## SbTaBi₂Cl₂ in P6̄m2
PBE+D3(BJ) results
calculated band gap: 0.00 eV

## β-TaRu
AM05+SOC results
calculated band gap: 0.00 eV